DFT results

Within hybrid DFT (HSE06), Hf on Ga's site in zinc-blende GaP (F-43m) (charge 0, spin 1/2, about D2 symmetry, nucleus: Hf with 4 P at 2.49 Å, part of the defect and with the most spin) is found to have a net spin on the atom (in its Voronoi cell) of 0.576 electrons, a net s spin on the atom (in its PAW sphere) of 0.003 electrons, a net p spin on the atom (in its PAW sphere) of 0.003 electrons and a net d spin on the atom (in its PAW sphere) of 0.414 electrons.

Within DFT (r2SCAN), an In atom (bonded to 6 O; 2.91 Å from the defect) at interstitial H (charge +1; as a hydroxyl; nearest metals Ga at 2.2 Å, Zn at 2.4 Å, Zn at 2.6 Å, Ga at 2.9 Å and In at 2.9 Å) in amorphous In-Ga-Zn oxide (In:Ga:Zn = 2:1:3) (remark: such values missed their lab check, which had only other elements; a learned potential made the glass) is found to have a quadrupole coupling C_Q of ¹¹⁵In of 153 MHz and a field-gradient asymmetry η of 0.59.

A Zn atom (bonded to 4 O at 1.94 to 2.03 Å) in a-InGaZnO (In:Ga:Zn = 1:3:2) (defect-free, quenched sample 8) was studied in LAK on r2SCAN geometries (remark: such values missed their lab check; a learned potential made the glass), where its quadrupole coupling C_Q of ⁶⁷Zn equals -9.3 MHz.

Within r2SCAN+rVV10, the etch step (*Si)2(*SiBr)SiBr + Cl2(g) → (*Si)2SiBrCl + *SiBrCl (Cl2 breaking the Si-Si dimer bond) on Si(100)(2×1) with two Br atoms per dimer (one on each Si) (1.18 nm² cell) is found to have a change in the cell's outward dipole (with the products adsorbed, from the surface before the step) of 0.02 e Å.

The Cl_O-Ge_Al complex in corundum (Al2O3) (charge +1, spin 1/2, about C1 symmetry, nucleus: O with 3 Al at 1.85 to 2.01 Å and 1 Ge at 2.18 Å, 2.18 Å from the atom with the most spin) was studied in hybrid DFT (HSE06) (remark: this charge is never the stable one), where its principal ¹⁷O hyperfine value (smallest in size) equals -40.3 MHz, its principal ¹⁷O hyperfine value (middle in size) equals -40.4 MHz, its principal ¹⁷O hyperfine value (largest in size) equals -76.6 MHz and its core-polarization part of the isotropic ¹⁷O hyperfine coupling equals 9.25 MHz.

MgZnO2 in space group Pmc2₁ with 3.12% Sb substitution on the Zn sublattice, 6.6×10²⁰ cm⁻³ (ordered alloy, periodic array of neutral dopants, at the undoped r2SCAN lattice, site symmetry m, no spin-orbit coupling) was studied in LAK on r2SCAN geometries (remark: not checked against measurements; another form is close in energy, and other methods may prefer it), where its shift of the valence band edge on doping (aligned at the host's cores) equals -0.015 eV, its spectral weight kept by the valence band edge equals 94 %, its share of the valence band edge on Sb equals 0.0 %, its shift of the conduction band edge on doping (aligned at the host's cores) equals 0.227 eV, its spectral weight kept by the conduction band edge equals 82 % and its share of the conduction band edge on Sb equals 6.1 %.

the reaction Si3H8* → SiH3SiHSiH3* + H* on Ru/Si-terminated CsCl-type RuSi(110) precovered with 12.3 O per nm² (0.97 nm² cell) was studied in r2SCAN+rVV10//rev-vdW-DF2 (remark: the same calculation in rev-vdW-DF2 missed its lab check on clean surfaces' barriers; the layer has a lower arrangement that the search missed; the barrier may be too high, as the path starts above the reactants' lowest state; the surface itself rearranges; counts from the reactant's rearranged layer; the top may be too high, as its layer is in a higher form than the reactant's; the search may have missed a lower arrangement of the layer; may include a further rebuilding of the surface; a lower path, on which other bonds change too, may exist; the clean surface was searched harder than the layer; it binds differently on the clean surface), where its energy of the transition state less that on the clean surface, both relative to the gas equals 3.60 eV.

An H atom (neighbours Ga at 1.55 Å (which has 3 O); nearest O at 2.54 and 2.67 Å) at interstitial H (charge -1; as H on metal; nearest metals Ga at 1.5 Å, Zn at 2.4 Å, Ga at 2.5 Å, Ga at 2.9 Å and Ga at 3.3 Å) in amorphous Ga-Zn-O with Ga:Zn = 2:1 was studied in LAK on r2SCAN geometries (remark: such values missed their lab check, which had only other elements; a learned potential made the glass; usually not the lowest form at this charge), where its quadrupole coupling C_Q of ²H equals 0.082 MHz and its field-gradient asymmetry η equals 0.04.

Within DFT (PBEsol), tetragonal P42/nmc ZrO2 with Al substituting 6.25% of the cation sites and Cl substituting 3.12% of the anion sites (stress-free, one quasi-random Zr30Al2O62Cl2 cell) (remark: the same calculation in r2SCAN+rVV10 missed its lab check) is found to have a mean static permittivity (at fixed strain) of 54.2, a lowest principal static permittivity (at fixed strain) of 19.3, a middle principal static permittivity (at fixed strain) of 65.7 and a highest principal static permittivity (at fixed strain) of 77.6.

One excess Nb atom in Ni3Si (Pm-3m) (having taken the site of one Ni, which it pushed off) was studied in DFT (r2SCAN), where its Bader charge of Nb equals 1.30 e, its magnetic moment of Nb equals 0 μB, its relaxation volume equals 27.8 Å³, its shortest Nb-Ni distance equals 2.52 Å and its shortest Nb-Si distance equals 2.66 Å.

Within RPBE ΔSCF on r2SCAN+rVV10 geometries, a C atom (bonded to 3 H and S) of intact adsorbed MeSH on structurally distorted (100)-oriented cubic TaN with a bare surface (coverage 0.65 per nm²) (remark: not checked against measurements; the thin slab distorts; the surface is metastable, as it has a lower form; the slab is probably too thin, so it may be 0.4 eV off) is found to have a core-level C 1s binding-energy shift (relative to C bonded to 3 H and S in gaseous MeSH, after adding the adsorbate-free surface's work function) of -2.29 eV.

Within HSE06//r2SCAN+rVV10, the removal of one surface atom as GaF3(g) on F/H-terminated GaN(10-10) (F on every top Ga, H on every top N) with 1.0 HF nm⁻² adsorbed (0.99 nm² cell) (remark: not checked against measurements; an upper bound) is found to have a removal energy (at the easiest site found, with any ligands taken from the surface) of 3.72 eV.